Calculated properties

## Q³ α-cristobalite SiO₂(101) surface (4.9 SiOH nm⁻²), band of the Si-O stretch of OH bonded to Si (mixed with the bend of OH bonded to Si; motion of the slab's own bonds; the lower in wavenumber of 2 such; 2 modes per cell) at the reacting site before the step O-MoCl4* + BEt3 → O-MoEtCl3* + BEt2Cl (earlier: MoCl5 binds at O-H and loses Cl as HCl), 1.6 nm² per periodic cell
rev-vdW-DF2 results
average length of the stretching bonds: 1.640 angstrom